| Formula | System | Theory | Remark | ¹⁷O QCC (C_Q) [MHz] |
|---|---|---|---|---|
| amorphous InGaZnO4 (cooled at 270 K/ps) | O atom (bonded to 3 In; 3.78 Å from the defect) at an O vacancy holding two H (charge +2; as one H on metal and a hydroxyl; the missing O was bonded to 2 In and 1 Ga; nearest metals Ga at 1.8 Å, In at 2.4 Å, Zn at 2.9 Å, In at 3.0 Å and In at 3.7 Å) | HSE06 on r2SCAN geometries | such values missed their lab check; a learned potential made the glass | 4.16 |